Calculated properties

Formula & Space group & System & Functional & Remark & Result \\
\hline
otherwise bare GaN(10$\bar{1}$0) & - & reaction Al(CH3)2* + H* → AlCH3* + CH4(g) (elimination from an adsorbed fragment; the group's CH3 leaves with the other site's H) at two bonded surface atoms (Ga-H and N-Al(CH3)2), periodic surface cell, 1.32 nm² & RPBE//r2SCAN+rVV10 & not checked against measurements; the surface rearranged as it relaxed & E$_{a}$ from the start of the path 1.86 eV; reverse barrier from the adsorbed products 1.22 eV \\
O vacancy occupied by a single H atom in amorphous In-Sn-Zn-O (In:Sn:Zn = 4:1:1) & - & averaged over sites, Fermi level at E$_{C}$, chemical potentials from ½O$_{2}$ and ½H$_{2}$ & HISS & a learned potential made the glass; not checked against measurements & energy required to form the defect in charge state +1 3.08 eV \\
amorphous Zn2SiO4 & - & reaction Si-O + CH3OH → Si-OCH3 + H-O of one molecule with one Si-O bond, at one 1.66 Å bond picked as typical, with the attacked Si bonded to 4 O, and the leaving O to 2 Si and 1 Zn at angles of 120° and 121° to the bond & r2SCAN+rVV10 & a learned potential made the glass; a higher saddle may lie on the way & calculated supercell bandgap at the Γ point in the transition state 2.75 eV \\
reaction Zr(C2H4)Cp2Cl* → ZrCp2Cl* + C2H4* on Al-terminated D023-ZrAl3(110) & - & - & rev-vdW-DF2 & a lower path, on which other bonds change too, may exist; the barrier may be far too high, as the path may not begin at the reactant's lowest pose & Zr-C separation at the saddle point for the dissociating bond 3.23 Å; absolute value of the transition-state imaginary frequency, frozen slab 30 cm⁻¹; net adsorbate charge at the transition state from Bader analysis -1.20 e; ΔZPE‡ (forward) -0.04 eV \\
gaseous AsH2(NCO) & - & name: (isocyanato)arsine & binary-encounter-Bethe (BEB) theory on G0W0 levels//ωB97X-D3(BJ) & not checked against measurements & total electron-impact ionization cross section Q$_{ion}$(100 eV) 8.92 Å²; total electron-impact ionization cross section Q$_{ion}$(200 eV) 7.18 Å²; total electron-impact ionization cross section Q$_{ion}$(500 eV) 4.26 Å²; total electron-impact ionization cross section Q$_{ion}$(1000 eV) 2.59 Å² \\
amorphous oxide with a metal composition of In:Ga:Zn = 5:1:6 & - & hydroxyl's O at interstitial H (charge -1; with two electrons trapped on metals) & HSE06 ΔSCF on r2SCAN geometries & a learned potential made the glass; most sites may ionize in a larger cell; some sites aren't minima in HSE06; most sites include a lasting rearrangement of the glass; most sites are probably less stable than at charge +1 & 1σ scatter in ΔE$_{B}$(O 1s) over 31 sites 0.55 eV \\
CHCN on the (101) face of Al/Cu-terminated θ-CuAl$_{2}$ & - & - & rev-vdW-DF2 & this method missed its lab check & ΔE$_{f}$ (vs. CH$_{4}$(g), NH$_{3}$(g), H$_{2}$(g)) 3.03 eV \\
amorphous indium gallium oxide with an atomic In:Ga ratio of 1:1 & - & O atom (bonded to 3 Ga; 2.76 Å from the defect) at interstitial H (charge -1; as H on metal; nearest metals In at 1.8 Å, In at 2.1 Å, In at 3.1 Å, Ga at 3.3 Å and Ga at 3.3 Å) & r2SCAN meta-GGA & such values missed their lab check; a learned potential made the glass; usually not the lowest form at this charge; includes a lasting rearrangement of the glass & ¹⁷O quadrupole coupling constant (C_Q) 5.97 MHz; EFG tensor asymmetry 0.52 \\
amorphous In-Ga oxide (In:Ga = 1:2) & - & Ga atom (bonded to 4 O at 1.84 to 1.88 Å) (the lower in coupling of 2 such), defect-free, quenched sample 8 & HSE06 on r2SCAN geometries & such values missed their lab check; a learned potential made the glass & nuclear quadrupole coupling constant C_Q of ⁷¹Ga -8.6 MHz \\
Ir(111), with a quarter layer of O in fcc hollows (2×2) & - & C atom (bonded to 3 H and N; C-N 1.38 Å; one of 3 alike) of intact adsorbed Al(NMe2)3, coverage 0.98 per nm² & r2SCAN+rVV10 & - & distance from C to its nearest bonded H neighbour 1.09 Å; longest C–H bond length 1.23 Å; height h above the top non-H atom of the adsorbate-free slab 1.7 Å \\
elementary step Al(CH$_{3}$CH(CH$_{2}$)CH$_{3}$)2Cl* → Al(CH$_{3}$CH(CH$_{2}$)CH$_{3}$)2* + Cl* over the Al–Ru-terminated (110) surface of RuAl & - & - & rev-vdW-DF2 & this method puts whole depositions too far uphill & reaction energy with each species adsorbed separately 0.14 eV \\
amorphous In-Ga-Zn oxide (In:Ga:Zn = 5:1:3) & - & O atom (bonded to 2 In, 1 Ga and 1 Zn; 2.95 Å from the defect) at an O vacancy holding two H (charge +2; as one H on metal and a hydroxyl; the missing O was bonded to 2 In, 1 Ga and 1 Zn; nearest metals In at 2.2 Å, Zn at 2.2 Å, In at 2.3 Å, Ga at 2.3 Å and In at 3.4 Å) & r2SCAN meta-GGA & not checked against measurements; a learned potential made the glass; without the cell's charged background, about 0.2 eV higher per unit of positive charge; with the core hole its sign may differ & initial-state O 1s core-level binding energy shift relative to the O average in the defect-free film 0.39 eV; initial-state contribution to the O 1s binding energy shift, referenced to the same atom with no defect present 0.34 eV \\
In segregated at the Σ5 (310)[001] symmetric tilt grain boundary in fcc Rh & - & solute concentration at the boundary of 1 atom/0.91 nm² & r2SCAN meta-GGA & only its sign was checked against measurements & Rice-Wang change in cleavage work per impurity atom (negative when embrittling), impurity left in place on cleavage -0.66 eV; change in work of separation per area, solute retained at the site exposed by cleavage -0.12 J/m^2 \\
amorphous oxide with a metal composition of In:Ga:Zn = 3:1:1 & - & O atom (bonded to 3 In and 1 Zn at 1.93 to 2.26 Å), sample 5, generated by quenching, no defect introduced & r2SCAN meta-GGA & such values missed their lab check; a learned potential made the glass; the sign means little, as η is near 1 & ¹⁷O quadrupole coupling constant (C_Q) -2.60 MHz; EFG tensor asymmetry 0.98 \\
bare Ta(110) & - & F atom (in C4F2; bonded to C; F-C 1.35 Å) of reacted hexafluorobutadiene (split into 4 × F (on Ta) and C4F2 (on Ta)), coverage 0.81 per nm² & PBEsol ΔSCF on r2SCAN+rVV10 geometries & not checked against measurements; other products may be lower & ΔE$_{B}$(F 1s) + Φ(adsorbate-free surface), relative to gaseous C$_{4}$F$_{6}$ F bonded to C at 1.35 Å -2.87 eV \\
beta-gallium oxide & C2/m & pair made of chlorine replacing oxygen and zinc replacing gallium, ground-state configuration in each charge state & DD-r2SCAN & not checked against measurements & trap level E$_{t}$ − E$_{v}$ (1+/2+) 0.77 eV; linear pressure coefficient of ε(+2/+1) − E$_{VBM}$ 6 meV/GPa; pressure coefficient of E$_{C}$ − ε(+2/+1) 39 meV/GPa \\
isolated slab with 6 metal-atom layers built from bulk antipolar Pbca HfO$_{2}$ in the (100) orientation & - & (a, b, c) = (10.0, 5.2, 5.0) Å for indexing, 2:1 Cl-for-O exchange on both faces, 1 O replaced per face per 26 Å² cell & PBEsol on r2SCAN+rVV10 geometries & not checked against measurements; the bare film is only metastable & surface reaction energy for HCl on the bare film, per O swapped for 2 Cl with H$_{2}$O eliminated (negative if downhill) -1.348 eV \\
amorphous In-Ga-Zn oxide (In:Ga:Zn = 1:2:1) & - & O atom (bonded to 2 In and 1 Ga at 1.81 to 2.12 Å), defect-free, quenched sample 7 & HSE06 on r2SCAN geometries & such values missed their lab check; a learned potential made the glass & ¹⁷O quadrupole coupling constant (C_Q) 5.36 MHz \\
reaction NbH3Cp2(g) + 2 SiH3N(CH3)2(g) → NbSi2(s) + 2 CpH(g) + 2 CH3NCH2(g) + 9/2 H2(g) & - & - & rev-vdW-DF2 & this method missed its lab check, putting depositions too far uphill & electronic energy of reaction 2.14 eV; Gibbs free energy of reaction at 200 °C and 1 bar partial pressure of each gas -1.67 eV; Gibbs free energy of reaction at 300 °C and 1 bar partial pressure of each gas -2.38 eV; Gibbs free energy of reaction at 400 °C and 1 bar partial pressure of each gas -3.09 eV \\
rock-salt lead selenide & Fm$\bar{3}$m & tungsten replacing lead, Δμ$_{i}$ = 0 for all elements, relative to the elemental phases & r2SCAN+rVV10 with HSE06 band edges & not checked against measurements & defect formation energy at mid-gap 2.68 eV; equilibrium charge state for a mid-gap Fermi level 2 e \\
amorphous In-Ga-Zn oxide (In:Ga:Zn = 1:4:1) & - & hydroxyl's O at an O vacancy holding two H (charge +2) & HSE06 ΔSCF on r2SCAN geometries & a learned potential made the glass; without the cell's charged background, about 0.2 eV higher per unit of positive charge; some sites aren't minima in HSE06; some sites include a lasting rearrangement of the glass & avg. ΔBE(O 1s) (9 sites, vs. mean O BE of the defect-free film) 1.42 eV; lowest of 9 site-resolved oxygen 1s binding-energy shifts, with the oxygen mean in the defect-free film taken as zero 0.87 eV; O 1s core-level binding energy shift relative to the O average in the defect-free film (maximum over 9 sites) 1.88 eV \\
bare a-InGaZnO$_{4}$ & - & reaction ZnEt2 → ZnEt* + Et* (dissociative adsorption), slab area 1.16 nm² per cell & r2SCAN+rVV10 & not checked against measurements; one patch of a glass that a learned potential made & initial-state adsorption energy ΔE$_{ads}$ (negative if energetically favourable) -1.77 eV; E(product) − E(separated reactants) -2.16 eV; energy of reaction from the separated reactants to the product, minimized over the sites tried -2.61 eV \\
α-alumina & R$\bar{3}$c & pair made of lanthanum replacing aluminum and silicon replacing aluminum, charge 0, spin 1/2, about C1 symmetry, nucleus: O with 1 Si at 1.69 Å and 3 Al at 1.89 to 2.10 Å, 1.69 Å from the atom with the most spin & r2SCAN on HSE06 geometries & this charge is never the stable one; the sign means little, as η is near 1 & ¹⁷O C$_{Q}$ -2.98 MHz \\
amorphous gallium zinc oxide with an atomic Ga:Zn ratio of 1:2 & - & O atom (neighbours Ga at 1.83 Å (which has 4 O), Zn at 1.90 Å (3 O), Zn at 2.00 Å (5 O); 2.53 Å from the defect) at an O vacancy (charge +1; the missing O was bonded to 2 Ga and 1 Zn; nearest metals Zn at 1.4 Å, Ga at 2.1 Å, Ga at 2.5 Å, Ga at 2.7 Å and Ga at 3.3 Å) & LAK on r2SCAN geometries & a learned potential made the glass; this form is never the stable one in HSE06 & s-orbital spin population in the atom's PAW sphere 0.008 electrons; p component of the local spin magnetization in the PAW sphere 0.061 electrons \\